Simulation summary

Crystal, Space group, Case, Theory, Remark, Energy of H2O's fragments side by side in r2SCAN [eV]
α-BaZn2As2, Pnma, (001) face, DFT-r2SCAN, "on (001), O next to Ba and Zn, H to As", -1.43
β1-Mg3In, -, (0001) face, DFT-r2SCAN, "on (0001), next to Mg", -2.27
TiTaC2, R-3m, (10-14) face, DFT-r2SCAN, "on (10−14), O next to Ta, H to C", -0.73
CeRuAsN, P4/nmm, (001) face, DFT-r2SCAN, "on the Ce side of (001), O next to Ce, H to N", -1.52
TiCoB3, Cmcm, (010) face, DFT-r2SCAN, "on (010), O next to Co, H to B and Co", -0.23
Ti4VC5, I4/mmm, (001) face, DFT-r2SCAN, "on the first side of (001), O next to Ti, H to C", -0.39
Zr5Ge3, P63/mcm, (0001) face, DFT-r2SCAN, "on the Zr side of (0001), next to Zr", -3.87
CoPd3, Pm-3m, (111) surface, DFT-r2SCAN, "on (111), next to Co and Pd", -0.43